DFT results

Crystal & System & Functional & Remark & Result \\
\hline
HF-mediated Si–N bond cleavage in the SiF$_3$-N(SiH$_3$)$_2$ cluster model of SiN_x in water & 1 extra explicit H2O, 1 M etchant, associative mechanism & ωB97M-V/C-PCM//B3LYP-D4 & this method missed its lab check & Gibbs free energy of the third intermediate (adduct) relative to the separated reactants at 25 °C -7.9 kJ mol⁻¹; G$_{rel}$ of the product complex (25 °C, reference: infinitely separated reactants) -29.8 kJ mol⁻¹ \\
the aqueous cleavage of the Si-N bond of SiF3-N(CH3)SiH3 (a cluster model of SiCN) by HF2⁻ & 3 further explicit waters, etchant at 1 mol/L, associative path & LC-ωPBE-D3(BJ)/SMD//B3LYP-D4 & this method missed its lab check & Gibbs free energy of the third intermediate (adduct) relative to the separated reactants at 25 °C -56.0 kJ mol⁻¹; free energy of the fourth transition state (Si–N bond breaking with hydrogen transfer) with respect to the isolated reactants at 25 °C -26.8 kJ mol⁻¹; G$_{rel}$ of the product complex (25 °C, reference: infinitely separated reactants) -63.8 kJ mol⁻¹ \\